DFT results

Compound  System  Method  Result
gaseous Sr(OH)⁺  singlet, cation of: hydroxostrontium  ωB97X-D3(BJ)  Sr-O distance 2.033 Å
gaseous Sr(OEt)2  -  PBE0-D3(BJ)  Sr-O distance (centre to ligand) 2.152 Å; intrinsic atomic orbital charge on the central Sr 1.92 e; Bader charge on the central Sr 1.64 e